Computed values

We ran r²SCAN on Ti3MoCu2 (P4/mmm) and found that its DOS within ~0.2 eV of E_F is 1.149 states/eV per atom.
When a neutral Al-on-As antisite defect (Al_As) (site 1 of 4) in InAl5P2As4 (#1) (24-atom cell, chemical potentials of the pure elements) is calculated with HSE06 (remark: doubtful: it includes the strain energy of another functional's geometry), the formation energy E_f is 4.16 eV.
We ran optB88-vdW on a C dopant on a N site (C_N) (site 1 of 4) in hafnium zirconium nitride HfZr6N7 (#139) (dopant: C, 14.3%) and found that its DOS within ~0.4 eV of E_F is 0.309 states/eV per atom.
When Cu2AlGaSe2Te2 (#5) is calculated with HSE06, the average volume per atom is 25.2 Å3/atom.
We ran r²SCAN on the iron tin bismuth oxide Fe2SnBiO6 (#146) (remark: not the ground state; doubtful: the run may have ended in a false, metastable or unconverged electronic or spin state) and found that its DOS within ~0.4 eV of E_F is 0.381 states/eV per atom.
We ran MACE-MPA-0 (machine-learned potential) on a neutral Al vacancy (V_Al) in intermetallic AgCuAl6 (#225) (32-atom cell, chemical potentials of the pure elements) and found that its formation energy E_f is 0.22 eV.
We ran HSE06 on a Pb dopant on a Sb site (Pb_Sb) in Sb2Te3 (#43) (1 of 12 replaced) (remark: doubtful: it includes the strain energy of another functional's geometry) and found that its substitution energy E_sub is -0.45 eV.
When an In dopant on an Au site (In_Au) in barium gold germanide BaAuGe (#194) (1 of 8 replaced) is calculated with r²SCAN, the length of lattice vector a is 4.502 Å, the c is 9.816 Å, the average distance from the dopant site to its 3 nearest neighbors is 2.640 Å and the ΔV_atom/V_atom is 1.800 %.